Calculated properties

| Compound | Case | Theory | Remark | Result |
|---|---|---|---|---|
| the gas-phase ligand exchange RuCl2(CO)3 + Al(CH3)3 → Ru(CH3)Cl(CO)3 + Al(CH3)2Cl | - | PW6B95-D3(BJ)//ωB97X-D3(BJ) | not checked against measurements | heat of reaction ΔH at 298 K -87.7 kJ mol⁻¹ |
| the gas-phase protolysis WCl2F4 + HCl → WCl3F3 + HF | - | r2SCAN-D4//ωB97X-D3(BJ) | the same calculation in ωB97M-V missed its lab check on transition metals' reaction enthalpies | heat of reaction ΔH at 298 K 39.5 kJ mol⁻¹ |
| gas-phase abstraction Co(N,N,N',N'-tetramethylethylenediamine)Cl2 + Cl → Co(CH3N(CH2)CH2CH2N(CH3)CH3)Cl2 + HCl | tmeda: tetramethylethylenediamine | ωB97M-V//ωB97X-D3(BJ) | this method missed its lab check on transition metals' reaction enthalpies; spin-contaminated | heat of reaction ΔH at 298 K -66.4 kJ mol⁻¹; ΔG_rxn (100 °C, 1 bar) -72.2 kJ mol⁻¹; ΔG_rxn (200 °C, 1 bar) -74.0 kJ mol⁻¹; ΔG_rxn (300 °C, 1 bar) -75.9 kJ mol⁻¹; ΔG_rxn (400 °C, 1 bar) -77.7 kJ mol⁻¹ |
| gas-phase silylation Ir(hfac)(CO)2 + Si2H6 → Ir(SiH3)(CO)2 + SiH3OC(CF3)(CHC(CF3)(O)) | hfac: hexafluoroacetylacetonate | PBE0-D3(BJ)//ωB97X-D3(BJ) | not checked against measurements | heat of reaction ΔH at 298 K 91.1 kJ mol⁻¹ |